{"formula": "TiSi3C4(11-20) slab", "sg": "P3m1, No. 156", "case": "thickness t = 4.7 Å", "xc": "PBEsol", "surface energy σ [J m⁻²]": 2.63}
{"formula": "ScInAlN3", "sg": "P3m1", "case": "(11-20) surface, 4.7 Å film", "xc": "SevenNet-0 (machine-learned potential)", "surface energy σ [J m⁻²]": 1.84}
{"formula": "HfTiN2(110) slab", "sg": "P4/mmm, No. 123", "case": "thickness t = 8.7 Å", "xc": "LDA", "surface energy σ [J m⁻²]": 1.79}
{"formula": "rutile VO2(001) slab", "case": "thickness t = 5.4 Å", "xc": "LDA", "surface energy σ [J m⁻²]": 1.53}
{"formula": "ScInN2", "sg": "I41/amd", "case": "(001) surface, 9.1 Å film", "xc": "PET-MAD-S 1.6 (machine-learned potential)", "surface energy σ [J m⁻²]": 1.15}
{"formula": "bcc Fe", "sg": "Im-3m", "case": "(111) surface, 4.0 Å film", "experiment": "Fe (bcc, Im-3m): mean surface energy = 2.1 J/m²", "xc": "PBE+rVV10L", "remark": "doubtful: it includes the strain energy of another functional's geometry", "surface energy σ [J m⁻²]": 3.01}
{"formula": "tetragonal AgGaS2(110) slab", "case": "thickness t = 7.9 Å", "xc": "PBE", "remark": "doubtful: it includes the strain energy of another functional's geometry", "surface energy σ [J m⁻²]": 0.30}
{"formula": "SiO2(110) slab", "sg": "I-4, No. 82", "case": "thickness t = 6.3 Å", "experiment": "SiO2 (phase not stated): mean surface energy = 0.287 J/m²", "xc": "PBE", "surface energy σ [J m⁻²]": 1.59}